We ran DFT-r2SCAN on orthorhombic Sc3Sn4 [Cmcm, no. 63] and found that its absorption of a small sphere in water (400 to 700 nm) is 13 μm²/μm³ and its absorption of a small sphere in water (700 to 1350 nm) is 4.8 μm²/μm³.

When orthorhombic TiRhPdCu [Pmmm, no. 47] is calculated with DFT-r2SCAN, the absorption of a small sphere in water (400 to 700 nm) is 7.7 μm²/μm³ and the absorption of a small sphere in water (700 to 1350 nm) is 1.8 μm²/μm³.